Calculations on Cs6Ag3AuI2 (#5) with GGA-PBEsol (remark: doubtful) yield a CBM effective mass of 0.76 m_0.

Calculations on the (110) HgZnO2 surface (#122) (film thickness 5.3 Å) with PET-OMAD-S (machine-learned potential) yield a surface energy per unit area of 0.50 J m-2.

Calculations on a freestanding sheet of ZrP2O6F2 with HISS yield a calculated largest energy gap near the Fermi level of 7.106 eV and a calculated HOMO-LUMO gap of 7.106 eV.

Calculations on a neutral Hf interstitial in HfTiBr6 (P-31m) (24-atom cell) with r²SCAN yield a density of states within about 0.4 eV of the Fermi energy of 0.244 states/eV per atom, a spin polarisation of the electronic states near the Fermi level of -3.93 %, a total magnetic moment per cell of 2.002 μ_B and a max. atomic spin moment ms of 1.283 μ_B.

With GGA-PBEsol, we obtain for V2Mo13 (#2) a lowest optical phonon frequency at Γ (imaginary shown as negative) of 153.6 cm^-1.

Calculations on P substituting for S in Ti5As2S (Pbam) (1 in 4) with GGA-PBEsol yield a substitution energy E_sub of 0.32 eV.

With BEEF-vdW, we obtain for the (010) Ba4TeI4 surface (#12) (film thickness 4.9 Å) (remark: doubtful: it includes the strain energy of another functional's geometry) a surface energy per unit area of 0.30 J m-2.

With r²SCAN, we obtain for Ti substituting for Ta in Tl3TaS4 (#217) (1 out of 4) a substitution energy E_sub of 1.02 eV.

With HSE, we obtain for the (100) Rh2ZnIn2 surface (#127) (film thickness 6.5 Å) a WF of 4.15 eV.

Calculations on Mn substituting for Ni in LaNi2Ag3 (P6/mmm) (1 in 12) with GGA-PBEsol yield a substitution energy E_sub of 0.80 eV.

With vdW-DF3-opt2, we obtain for the (110) surface of SrCaHgP2 (Cmc21) (12.3 Å film) (remark: doubtful: it includes the strain energy of another functional's geometry) a surface energy per unit area of 1.05 J m-2.

Calculations on a neutral Ga interstitial in Cr3GaTiSe8 (R3m) (26-atom cell) with r²SCAN (remark: doubtful: the moment doesn't fit the electron count, so bands are partly filled on this k-mesh) yield a total magnetic moment per cell of 18.74 μ_B and a max. atomic spin moment ms of 3.043 μ_B.